{"compound": "tetragonal Hf1 N1 Nb2", "space_group": "P4/nmm, tetragonal", "method": "MS-PBEl", "density of states within about 0.4 eV of the Fermi level [states/eV per atom]": 0.809}
{"compound": "orthorhombic Co2 Fe3 Mn3", "space_group": "Pmm2, orthorhombic", "system": "superlattice period 1 + 1", "method": "r2SCAN meta-GGA", "remark": "doubtful: the average over energy may be far from the value at the Fermi level itself, and can even change the other way", "density of states within about 0.4 eV of the Fermi level [states/eV per atom]": 1.057}
{"compound": "rhombohedral Cr3 Sn2 V3", "space_group": "R32, rhombohedral", "system": "superlattice period 1 + 1", "method": "rVV10", "density of states within about 0.4 eV of the Fermi level [states/eV per atom]": 0.754}
{"compound": "HfZr3Ti3In", "space_group": "P-6m2", "system": "1 + 1 superlattice", "method": "mBEEF", "density of states within about 0.4 eV of the Fermi level [states/eV per atom]": 1.087}
{"compound": "tetragonal C1 In2 N1 Sc6", "space_group": "P4/mmm, tetragonal", "system": "superlattice period 1 + 1", "method": "vdW-DF-cx", "density of states within about 0.4 eV of the Fermi level [states/eV per atom]": 0.379}
{"compound": "Zr2CoNiGe2", "space_group": "P21/c", "system": "2 + 2 superlattice", "method": "GGA-PBEsol", "density of states within about 0.4 eV of the Fermi level [states/eV per atom]": 0.658, "shear modulus (Hill average) [GPa]": 90.17, "Young's modulus (Hill average) [GPa]": 230.1, "Poisson's ratio (Hill average)": 0.276, "longitudinal speed of sound in a polycrystal [km/s]": 5.978, "transverse speed of sound in a polycrystal [km/s]": 3.326}
{"compound": "PdPtSi", "space_group": "P4/nmm", "method": "r2SCAN meta-GGA", "density of states within about 0.4 eV of the Fermi level [states/eV per atom]": 0.207}
{"compound": "monoclinic ordered Ba₀.₅Sr₀.₅Mg₀.₅Zn₀.₅Si", "space_group": "Pm, monoclinic", "system": "superlattice period 2 + 2", "method": "HSE06 hybrid DFT", "density of states within about 0.4 eV of the Fermi level [states/eV per atom]": 0.098}
{"compound": "Cu4SnGeS2Te4", "space_group": "Pmm2", "system": "1 + 1 superlattice", "method": "HSE06 hybrid DFT", "density of states within about 0.4 eV of the Fermi level [states/eV per atom]": 0.143}
{"compound": "Pb3SnO", "space_group": "Pm-3m", "method": "WC", "density of states within about 0.4 eV of the Fermi level [states/eV per atom]": 0.325}
{"compound": "tetragonal Mn1 Ni1 S1 Se1", "space_group": "P4̄m2, tetragonal", "system": "superlattice period 4 + 4", "method": "r2SCAN+rVV10", "remark": "doubtful: differences from other cells or methods may come from unequal k-meshes, smearings or other settings", "density of states within about 0.4 eV of the Fermi level [states/eV per atom]": 0.640}
{"compound": "cubic Ag1 Ti3", "space_group": "Pm3̄n, cubic", "method": "rSCAN", "density of states within about 0.4 eV of the Fermi level [states/eV per atom]": 1.182}